Simulation summary

Crystal & Symmetry & Theory & Result \\
\hline
MoIBr$_{3}$ & C2/m, No. 12 & r²SCAN+U+rVV10 & J$_{s}$ 0.15 T; P(E$_{F}$) 100 % \\
NiAl$_{2}$Si$_{2}$ & Immm, No. 71 & r2SCAN meta-GGA & real part ε$_{1}$ of the complex permittivity for 633 nm light 4.8; imaginary part of the dielectric constant at a wavelength of 633 nm 21 \\
magnesium indium selenide & P$\bar{4}$2m, No. 111 & HSE06 hybrid DFT & calculated electronic band gap 2.06 eV \\
Cs$_{3}$ReCl$_{2}$F$_{6}$ & C2/m, No. 12 & r²SCAN shifted to the HSE06 gap & c-axis refractive index at 589 nm 0.86; refractive index at 589 nm normal to the bc plane 1.56; refractive index along the b axis at 589 nm 1.58 \\
CsInP2Se7 & C2 & r²SCAN+rVV10 & first-neighbor distance r(P–Se) 2.18 angstrom; first-neighbor distance r(In–Se) 2.73 angstrom; first-neighbor distance r(Cs–Se) 3.63 angstrom \\
Sc$_{3}$HfRu$_{4}$ & R$\bar{3}$m, No. 166 & r2SCAN meta-GGA & 400–700 nm absorption cross section per volume of a sphere in water in the small-particle limit 12 μm²/μm³; 700–1350 nm absorption cross section per volume of a sphere in water in the small-particle limit 11 μm²/μm³ \\
Y$_{2}$Ni$_{5}$Zn$_{12}$ & R$\bar{3}$m, No. 166 & r2SCAN meta-GGA & colour parameter L* 80; colour parameter a* 4; CIE b* 6; chroma C* 7 \\
Li$_{2}$AgRuF$_{8}$ & Cmmm, No. 65 & r2SCAN meta-GGA & principal component of the electric field gradient at the lithium site -0.045 ×10²¹ V/m²; EFG asymmetry (Li) 0.43; magnitude of the Li quadrupole coupling constant 0.043 MHz; highest nuclear quadrupole resonance frequency of lithium 0.022 MHz; principal component of the electric field gradient at the silver site 6.44 ×10²¹ V/m²; EFG asymmetry (Ag) 0.37 \\